compound & symmetry & system & theory & remark & result & experimental value \\
\hline
Heusler TiAlRu$_2$ & Fm$\bar{3}$m, No. 225 & - & GGA-PBEsol & without LO-TO splitting & highest phonon wavenumber at q = 0 (without LO–TO splitting) 333 cm⁻¹ & - \\
MnTe & P63/mmc & at 0.5 GPa & SCAN & - & largest atomic spin magnetic moment 4.094 μB & MnTe (NiAs type, P63/mmc) at ambient pressure: ordered moment = 5 μB (for Mn) \\